The (11-20) surface of MgCdZnSe3 in P3m1 (6.2 Å film) was studied in HISS, where its calculated Eg (direct) equals 3.260 eV.